DFT results

DFT (PBEsol) predicts that the (11-20) surface of Ni2AsSb (P-6m2) (3.8 Å film) has a calculated energy gap of 0.00 eV. DFT (PBE) predicts that W2MoS4Se2 (Cm) (remark: doubtful: it includes the strain energy of another functional's geometry) has a ΔE_f of -0.77 eV per atom. DFT (PBE) predicts that Cd substituting for Ag (site 4 of 4) in Ag6AlSn (Pmm2) (1 in 24) has a ΔE_sub of 0.09 eV. mBJ predicts that sulfur at the nitrogen position (next to 3 Sc and 3 Y) in trigonal AlScYN3 (P3m1) (1 in every 12 substituted) has a calculated largest eigenvalue gap in the neighborhood of the Fermi level of 1.091 eV and a calculated HOMO-LUMO gap of 0.000 eV.